Task: estimate the TASK on r2SCAN geometries result for the I3 (T2) stacking fault on (0001) in ZnO in P63mc (repeated every 52 Å) (remark: not checked against measurements).
Answer: computed BGN 0.073 eV, valence-band offset relative to the perfect crystal (positive when the edge is higher) 0.040 eV and conduction-band-edge shift with respect to the defect-free crystal, ΔE_CBM -0.033 eV

Q: What does TASK on r2SCAN geometries give for the intrinsic stacking fault (ISF) on (111) in Si in Fd-3m, cubic (ε∥ = −2% (biaxial, in-plane, tension positive), repeat distance 44 Å) (remark: not checked against measurements; a shift away from the gap comes only from the repetition)?
A: The computed BGN is 0.010 eV, the valence-band offset relative to the perfect crystal (positive when the edge is higher) is 0.062 eV and the conduction-band-edge shift with respect to the defect-free crystal, ΔE_CBM is 0.052 eV.

Q: What does DFT (r2SCAN) give for the (111) coherent twin boundary in BeSe in F-43m, cubic (rotational twin, periodic array with a spacing of 36 Å) (remark: not checked against measurements; a shift away from the gap comes only from the repetition)?
A: The computed BGN is -0.043 eV, the valence-band offset relative to the perfect crystal (positive when the edge is higher) is 0.008 eV and the conduction-band-edge shift with respect to the defect-free crystal, ΔE_CBM is 0.052 eV.

Task: estimate the HSE06 on r2SCAN geometries result for the (111) coherent twin boundary in BAs in F-43m, cubic (rotational twin, periodic array with a spacing of 36 Å) (remark: not checked against measurements; a shift away from the gap comes only from the repetition).
Answer: computed BGN -0.026 eV, valence-band offset relative to the perfect crystal (positive when the edge is higher) 0.020 eV and conduction-band-edge shift with respect to the defect-free crystal, ΔE_CBM 0.047 eV